{"compound": "BaSrGa3Al", "space_group": "P3m1", "system": "La substituting for Sr, 1 in 4", "method": "DFT-PBEsol", "substitution energy [eV]": -0.42}
{"compound": "Bi2LaPb", "space_group": "P4/mmm", "method": "r²SCAN+SOC", "density of states within about 0.4 eV of the Fermi level [states/eV per atom]": 0.593}
{"compound": "Cl8HfZr", "space_group": "P2", "method": "PBE+D3(BJ)", "remark": "doubtful", "volume [Å³/atom]": 27.4}
{"compound": "NbSi4W", "space_group": "Cmmm", "method": "PET-OMat-S (machine-learned potential)", "lowest optical phonon at the zone centre (negative if imaginary) [cm⁻¹]": 163.4}
{"compound": "lanthanum yttriate", "space_group": "P-3m1", "system": "(11-20) surface plane, 5.6 Å thick film", "method": "DFT (LDA)", "calculated smallest direct gap [eV]": 2.573}
{"compound": "Ni3Pt", "system": "film with its surfaces parallel to the (111) planes, approximately 8 Å thick", "method": "DFT (r2SCAN)", "magnetic moment [μB/atom]": 0.75}
{"compound": "Al5Ga2InN8", "space_group": "P-42m", "system": "neutral Ga-on-Al antisite (Ga_Al) (site 2 of 2), 32-atom simulation cell, with respect to the elemental phases", "method": "DFT-PBE", "formation energy [eV]": 1.88}
{"compound": "F4PbSn", "space_group": "P4/mmm", "method": "DFT-PBE", "bulk modulus [GPa]": 79}